1. amorphous InGaZnO$_4$ (a-InGaZnO$_4$), O atom (bonded to 1 In, 2 Ga and 1 Zn; 3.29 Å from the defect) at an O vacancy holding one H (charge -1; as H on metal; the missing O was bonded to 2 In and 1 Ga; nearest metals Ga at 2.1 Å, Ga at 2.3 Å, In at 2.6 Å, In at 2.8 Å and In at 3.5 Å): LAK on r²SCAN geometries (remark: such values missed their lab check; a learned potential made the glass; it may ionize in a larger cell; metals trap two of the electrons, and in HSE06 such forms are almost never as stable as charge +1; the sign means little, as η is near 1) NQCC C_Q for ¹⁷O -3.59 MHz
2. Si–Si bond cleavage by water in the presence of aqueous ethylenediamine in the Si model cluster Si(SiH$_3$)$_2$(OH)-SiH$_3$, 3 extra explicit H2O, [etchant] = 1 M, associative pathway: PBE0-D3(BJ)/SMD//B3LYP-D4 (remark: this method missed its lab check; the change with temperature is unreliable) common logarithm of the transition-state theory (TST) rate per bond per second in 1 molar etchant at 80 °C 5.4